Computed values

bare W(110), reaction [C2H6N]* + HfCl4 → Cl* + [C2H6N]HfCl3 at a full inhibitor layer of bis(dimethylamino)dimethylsilane (bound by SiMe2(NMe2)2 → SiC4H12N* + C2H6N*; 1.3 per nm²), 1.48 nm² cell by r2SCAN+rVV10 -> Bader charge on the reacting W atom in the transition state 0.02 e, Bader charge on the reacting N atom in the transition state -1.25 e, Bader charge on the reacting Hf atom in the transition state 2.39 e, Bader charge on the reacting Cl atom in the transition state -0.69 e